Task: estimate the HSE06 result for HfAl2F8 (C2/m) (-1% biaxial strain in the (010) plane).
Answer: calculated band gap 3.97 eV

Task: estimate the LDA result for AlGaCu2O4 (P-3m1, No. 164) (+1.6% biaxial strain in the (0001) plane).
Answer: volume 10.4 Å³ per atom

Q: What does r²SCAN give for divanadium carbide (P-3m1, No. 164) (remark: doubtful)?
A: The mean Fermi velocity is 2.316 10⁵ m/s.

Task: estimate the LDA result for Ga3P2As (Immm, No. 71).
Answer: density of states within about 0.2 eV of the Fermi level 0.516 states/eV per atom

Task: estimate the PET-OMAD-S+D3(BJ) (machine-learned potential) result for HfTeHI (R3m) (+2.25% shear strain between [1-100] and [0001]).
Answer: energy relative to the unstrained cell 0.910 meV/atom and shear stress 0.616 GPa

Task: estimate the r²SCAN result for NiPt3MnFe (P4mm, No. 99) (at 2 GPa) (remark: not the ground state).
Answer: lattice constant a 2.768 Å, lattice constant c 10.86 Å, density 15.06 g/cm³ and mean distance to the nearest neighbour 2.649 Å

Task: estimate the PBEsol+DMFT result for In5Co4Fe (P4/mmm, No. 123).
Answer: largest lasting moment of a d shell in the paramagnet 1.778 μB, largest instantaneous moment of a d shell 2.265 μB and mass enhancement of the quasiparticles 2.799

Task: estimate the PBEsol result for SiGe4 (R-3m).
Answer: volume 22.2 Å³ per atom